Calculated properties

Formula & Symmetry & System & Method & Atomic volume [Å3/atom] \\
\hline
ScAg3As2O8 & C2/m & at 6 GPa & r2SCAN & 12.7 \\
Cd3InGa2Sb3S3 & Cm & - & optPBE-vdW & 29.5 \\
tetragonal Mg2PRb2Sb & P4mm, No. 99 & - & TPSS & 31.1 \\
rhombohedral AsBi3Se3Te3 & R3m, No. 160 & - & LDA & 28.5 \\
monoclinic NbSe4Ti & P2/m, No. 10 & +2% biaxial strain in the (001) plane & vdW-DF3-opt2 & 22.1 \\
Na2LiAg2AuC6 & C2 & - & BLYP & 21.5 \\
CaAg4P2 & Cmmm & +1.6% biaxial strain in the (001) plane & PET-MAD-S 1.6 (machine-learned potential) & 18.8 \\
Zn3HgTe4 & R3m & - & MACE-MPA-0 (machine-learned potential) & 31.5 \\